- diamond (C), substitutional F impurity, net spin 1 μB at charge 0 and 2 μB at charge -1: r2SCAN (remark: may be a broken-symmetry spin state; such energies were too low in their lab check) vertical emission energy for radiative electron capture at charge state 0 1.33 eV, vertical defect-to-conduction-band transition energy, initial charge -1 1.47 eV, Eem for hole capture at q = -1 (vertical, if radiative) 2.89 eV, vertical optical ionization energy, hole to the valence band, initial charge state 0 3.03 eV
- electron-induced dipolar dissociation of gaseous SiHClI into I⁻ and SiHCl⁺: PBE0-D3(BJ)//ωB97X-D3(BJ) (remark: not checked against measurements) reaction threshold energy from thermochemistry at 0 K 8.18 eV
- process CdO(g) + e⁻ → Cd(g) + O⁺(g) + 2e⁻: CCSD(T)//ωB97X-D3(BJ) (remark: not checked against measurements; the neutral has a lower form) reaction threshold energy from thermochemistry at 0 K 14.12 eV
- W(110) + 3.5 Cl nm⁻² (terrace), etch step *WO + *Cl → WOCl(g) (the W is an adatom, and takes Cl from the terrace), 1.13 nm² cell: rev-vdW-DF2//r2SCAN+rVV10 (remark: not checked against measurements; the open-shell product is less sure) overall activation energy with desorption included, taken as the largest climb from any state to a later one 6.54 eV
- CH2CCH2 adsorbed on Si-terminated tetragonal WSi2(112): optB88-vdW//rev-vdW-DF2 (remark: the same calculation in rev-vdW-DF2 missed its lab check on binding energies) harmonic Gibbs free energy of adsorption at 10 Pa and 200 °C -0.60 eV, harmonic Gibbs free energy of adsorption at 10 Pa and 300 °C -0.32 eV, harmonic Gibbs free energy of adsorption at 10 Pa and 400 °C -0.04 eV
- lithium- and titanium-codoped wurtzite AlN, with 4.17% and 8.33% of cation sites occupied, respectively, stress-free, one quasi-random Al42Ti4Li2N48 cell: r2SCAN+rVV10 mean Born effective charge of nitrogen at right angles to the c axis -2.58 e, mean Born dynamical charge of N along [0001] or [001] (c axis) -2.75 e
- hydroxylated monoclinic ZrO2(-111), with 4.5 bridging OH per nm², H2 adsorbed on a full inhibitor layer of acetylacetone (enol) (bound by Hacac + OH* → C5H7O2* + H2O; 3.0 per nm²), 1.33 nm² cell, gas at 10 Pa: transition-state theory on rev-vdW-DF2//r2SCAN+rVV10 (remark: r2SCAN+rVV10 missed its lab check on layers' densities and losses) log10 θeq of the intact molecule at 250 °C, neglecting reactions -8.9
- a-TiO₂ slab with 4.1 surface OH per nm², bis(cyclopentadienyl)dimethylhafnium adsorbed, 1.46 nm² cell, gas at 10 Pa: transition-state theory on optB88-vdW//r2SCAN+rVV10 (remark: not checked against measurements; one patch of a glass that a learned potential made) log10 θeq of the intact molecule at 250 °C, neglecting reactions -3.1